Simulation summary

zinc-blende AlP in F-43m, interstitial Ni, neutral, 1e20 defects/cm³, 300 K, relaxation-time approximation
functional: PBEsol (partly with r²SCAN force constants) + T-matrix and Boltzmann transport
remark: the same calculation in r2SCAN missed its lab check
cut-off frequency below which phonon modes account for 50% of the lattice heat conduction: 2.9 THz
mean free path below which phonons carry 50% of the heat: 100 nm

C-doped GaAlAs2 (P-4m2, 1.4×10²¹ cm⁻³, 12.5% of Al sites substituted), ordered alloy, periodic array of neutral dopants, at the undoped r2SCAN lattice, no spin-orbit coupling
functional: HSE06 on r²SCAN geometries
remark: not checked against measurements
calculated mean energy of the majority-spin in-gap impurity band above the valence band maximum: 1.38 eV
calculated offset from the valence band maximum to the bottom of the majority-spin in-gap dopant band: 0.82 eV
calculated upper edge of the majority-spin impurity band in the gap, measured from the valence band maximum: 1.52 eV
degree of filling of the spin-majority impurity band in the forbidden gap: 75 %
fraction of the majority-spin in-gap impurity band localized on C: 21 %
in-gap IB weight on the NN atoms of C (majority spin, ↑): 38 %

amorphous phase of In-Ga-Zn-O with 2:3:1 cation stoichiometry, O atom (neighbours Ga at 1.83 Å (which has 5 O), In at 2.04 Å (5 O), In at 2.18 Å (6 O)), defect-free, quenched sample 5, 1 eV broadening, energy scale calibrated to ZnO's measured peak
functional: r²SCAN with half a core hole
remark: not checked against measurements; a learned potential made the glass
σ_peak (O K-edge absorption, 1st of 4 peaks): 0.87 Mb
maximum cross-section σ_max of O K-edge absorption peak 2 of 4: 1.17 Mb
O K-edge XANES intensity at the top of peak 3 of 4 (as a cross section): 0.90 Mb
photoabsorption cross-section σ at O K-edge peak 4 of 4: 0.48 Mb

amorphous In-Ga-Zn oxide (In:Ga:Zn = 1:1:2), O atom (neighbours Zn at 1.90 Å (which has 4 O), Zn at 1.93 Å (4 O), In at 2.14 Å (5 O)), defect-free, quenched sample 5, 1 eV broadening, energy scale calibrated to ZnO's measured peak
functional: r²SCAN with a full core hole
remark: not checked against measurements; a learned potential made the glass
σ_peak (O K-edge absorption, 1st of 3 peaks): 0.82 Mb
maximum cross-section σ_max of O K-edge absorption peak 2 of 3: 0.95 Mb
O K-edge XANES intensity at the top of peak 3 of 3 (as a cross section): 0.38 Mb

bare Co(0001), surface Co atom (bonded to H and 9 Co; level with the adsorbate-free surface's top heavy atom; one of 4 alike) beside reacted H2Se (split into Se (on Co) and 2 × H (on Co)), coverage 1.19 per nm²
functional: r²SCAN on r²SCAN+rVV10 geometries
remark: other products may be lower
net Bader charge of the cobalt atom in the ground state: 0.07 e
Bader charge on Co in the core-hole state, including the charge of the hole: -0.05 e
m_spin at the Co site (ground state): 1.80 Bohr magnetons
spin moment on the cobalt atom in the core-hole final state: 0.46 Bohr magnetons

wurtzite AlN with Sc on an Al site paired with a vacant N site at the 180° domain wall on (21-30), an IDB* with a kink every 2½ cells, whose step moves those kinks, charge +1, defect at (0.333, 0.667, 0) and (-0.333, 0.333, 0) of the non-polar parent's cell, one defect per 123 Å² of wall
functional: LDA on r²SCAN+rVV10 geometries
remark: not checked against measurements; uncorrected for its images' field, which can attract the wall
energy of attraction between the defect and the domain wall (negative if they repel): 0.365 eV
abs(ΔE) between the two domains: 0.001 eV

Si-substituted GaSb (F-43m, 1.56% Si occupancy on the Sb site, 2.7×10²⁰ cm⁻³), periodic array of neutral dopants, at the undoped r2SCAN+rVV10 lattice, no spin-orbit coupling
functional: LAK on r²SCAN geometries
remark: the same calculation in HSE06 missed its lab check
ΔE_BM (pristine host, rigid-band model, equal hole density): 0.319 eV
rigid-band optical mass of the undoped host at the same hole density: 0.310 m_e
unscreened plasmon energy of the undoped host at matched hole density in the rigid-band approximation (RBA): 1.10 eV

slab model of the monoclinic ZrO2 (-111) surface (P21/c, free-standing, 6 cation layers), with 2 H2O taken up on each face, doped with 1 Si for Zr per 44 Å² cell, dopants in the outermost cation layer
functional: r²SCAN on r²SCAN+rVV10 geometries
remark: the same calculation in r2SCAN+rVV10 missed its lab check; includes a lasting rearrangement of the host
energy of segregation from the middle of the slab (negative if exothermic): -1.283 eV per Si

(010)-oriented α-MoO3 with 3.1 HBr/nm² adsorbed on a previously adsorbate-free surface, 1.29 nm² cell
functional: r²SCAN+rVV10
remark: a rebuilt layer, which a real surface needn't reach; the slab may be too thin
number of severed backbonds in the slab cell: 5

bare Ni(111), Mo atom (in C5MoO5; bonded to 5 C and O, and to 3 Ni of the surface) of reacted Mo(CO)6 (split into C5MoO5 (on Ni) and CO (on Ni)), coverage 1.20 per nm²
functional: r²SCAN on r²SCAN+rVV10 geometries
remark: other products may be lower
net Bader charge of the molybdenum atom in the ground state: 1.35 e
Bader charge on Mo in the core-hole state, including the charge of the hole: 0.96 e
m_spin at the Mo site (ground state): 0.23 Bohr magnetons
spin moment on the molybdenum atom in the core-hole final state: 0.05 Bohr magnetons
adsorbate's uptake of Bader electrons in response to core ionisation (overstates the charge transfer): 1.02

MoO3 adsorbed on Mo(321), 1.11 nm² cell
functional: optB88-vdW//rev-vdW-DF2
remark: not checked against measurements; at best metastable in rev-vdW-DF2
average adsorption energy per adsorbate at a coverage of 5.4 nm⁻² (negative if bound): -6.43 eV

Ga2O3 with an amorphous structure, Ga atom (neighbours O at 1.82, 1.84, 1.86 and 1.86 Å; nearest metal Ga at 2.97 Å; 4.01 Å from the defect) at an O vacancy holding one H (charge 0; as H on metal; the missing O was bonded to 3 Ga; nearest metals Ga at 1.9 Å, Ga at 2.1 Å, Ga at 2.1 Å, Ga at 3.1 Å and Ga at 3.6 Å)
functional: r²SCAN
remark: a learned potential made the glass; this form is never the stable one in HSE06
s-orbital spin population in the atom's PAW sphere: 0.009 electrons
p contribution to the atom's net spin in its projector augmented-wave (PAW) sphere: 0.007 electrons
n_d↑ − n_d↓ in the atom's PAW sphere: 0.001 electrons

hydroxylated m-HfO2(-111) with terminal and bridging OH coverages of 2.3 and 2.3 nm⁻², C atom (in C11H19O2; bonded to 3 H and C; one of 6 alike) of reacted 2,2,6,6-tetramethyl-3,5-heptanedione (enol) (split into C11H19O2 (on Hf) and H (on O)), coverage 0.57 per nm²
functional: HSE06 ΔSCF on r²SCAN+rVV10 geometries
remark: not checked against measurements; other products may be lower
core-level C 1s binding-energy shift (relative to C bonded to 3 H and C in gaseous Hthd, a mean over 6 such atoms): -0.44 eV

hafnon (HfSiO4), H_i–Si_Hf center, charge 0, spin 1/2, about C1 symmetry, nucleus: Hf with 8 O at 2.07 to 2.27 Å, 6.97 Å from the atom with the most spin
functional: DD-PBE0 on HSE06 geometries
remark: this charge is never the stable one
site spin magnetisation (Voronoi-cell integration): 0.001 electrons

the reaction MoNBr3* → MoBr3* + N* on Mo/N-terminated β-Mo2N(001)
functional: RPBE//rev-vdW-DF2
remark: the barrier may be far too high, as the path may not begin at the reactant's lowest pose; a reactant or product has no intact minimum; further bonds break past the saddle
E_a from the adsorbed reactant: 1.60 eV

diamond-cubic Ge in Fd-3m, C on Ge's site next to a vacancy of Ge, in its lowest form at each charge
functional: HSE
remark: the spin is unsure
V_rel (q = -1, E_F = VBM): -31.4 Å3
trace of the relaxation volume tensor for q = -1, E_F at the CBM: -39.6 Å3
slope of defect formation energy vs. (001) biaxial tensile strain, charge state -1, Fermi level at VBM: 185 meV/%
dE_f/dε for uniaxial stress ∥ [110] (ε > 0 in tension, q = -1, E_F = E_VBM, min. over orientations): 40 meV/%
max ∂E_form/∂ε for [110] uniaxial stress, tension positive, maximum taken over orientations, charge state q = -1, ε_F = VBM: 141 meV/%

SnF4(001), ligand transfer F* + Sn(acac)2 → acac* + SnF(acac), which hands acac to a top Sn atom (originally bonded to 6 F), 1.65 nm² cell
functional: r²SCAN+rVV10
remark: this method missed its lab check on barriers; a higher saddle may lie on the way; the saddle covers only a later part of the step
E_a from the initial state of the path: 0.17 eV
E_TS − E_separated reactants: -1.59 eV
effective barrier including desorption, defined as the largest rise from any state to a later state: 0.93 eV

gas-phase dissociative ionization e⁻ + Ru(acac)2(cod) → Ru(acac)(cod) + acac⁺ (rearranged) + 2 e⁻, acac: acetylacetonato, cod: 1,5-cyclooctadiene
functional: PBE0-D3(BJ)//ωB97X-D3(BJ)
remark: not checked against measurements
reaction threshold energy from thermochemistry at 0 K: 11.12 eV

Ti in P6_3/mmc, silver on the titanium sublattice at the γ_us configuration for (10-10) slip by 1/3[-12-10]
functional: r²SCAN
remark: not checked against measurements; this method probably overstates the magnetism
segregation energy at the site closest to the fault plane (negative = bound): -0.080 eV
E_seg at the most stable site near the fault, negative for binding: -0.243 eV

adsorbed H2 on tetragonal WSi2(112) (Si termination, 9.6 H/nm² preadsorbed), 1.24 nm² cell
functional: rev-vdW-DF2
remark: this method missed its lab check on clean surfaces
surface binding energy of the adsorbate, E_b (negative if bound): -0.08 eV
adsorption energy penalty vs. the clean surface (positive = weaker binding): -0.02 eV

OH adsorbed on bare monoclinic ZrO2(001), coverage 0.93 per nm², intact
functional: r²SCAN+rVV10
remark: the surface is metastable, as it has a lower form; a bond of the surface opens
deformation energy of the substrate: 2.20 eV
deformation energy of the adsorbate: 0.01 eV
adsorbate-surface interaction energy relative to the deformed fragments: -4.74 eV
adsorption energy contribution from nonlocal vdW correlation: -0.14 eV
change in zero-point energy upon adsorption: 0.13 eV
highest harmonic ν̃ of the adsorbate: 3734 cm^-1

amorphous Ga-Zn oxide (Ga:Zn = 1:2), O atom (bonded to 1 Ga and 3 Zn; to 1 Ga and 2 Zn without the defect; 3.73 Å from the defect) at interstitial H (charge +1; as a hydroxyl; nearest metals Zn at 2.4 Å, Zn at 2.4 Å, Zn at 2.4 Å, Ga at 2.6 Å and Zn at 2.8 Å)
functional: r²SCAN
remark: such values missed their lab check; a learned potential made the glass; includes a lasting rearrangement of the glass
¹⁷O QCC (C_Q): -2.28 MHz
asymmetry parameter η of the electric field gradient tensor: 0.51

hydroxylated α-cristobalite SiO2(101) (single silanols, 4.9 OH/nm²), band of the antisymmetric Si-O stretch of OH bonded to Si (one mode per cell) at the reacting site before the step Si-O-H* + HfCl4 → Si-O-HfCl3* + HCl (earlier: SiCl4 binds at O-H and loses Cl as HCl, then H2O replaces the grafted group's Cl with OH, releasing HCl (three times)), 1.6 nm² cell
functional: rev-vdW-DF2
remark: not checked against measurements
IR intensity per cell with the field normal to the surface: 46 km/mol

diamond cubic Si in Fd-3m, Au on Si's site next to Ga on Si's site, charge -1, spin 1/2, about Cs symmetry, nucleus: Si with 3 Si at 2.32 to 2.37 Å and 1 Au at 2.39 Å, with the most spin, mean of 2 alike
functional: HSE
remark: the isotropic part lacks core polarization
²⁹Si principal hyperfine coupling constant (smallest in magnitude): -84.5 MHz
²⁹Si principal hyperfine coupling constant (intermediate in magnitude): -85.9 MHz
²⁹Si HF tensor principal value A_ii (largest in magnitude): -154 MHz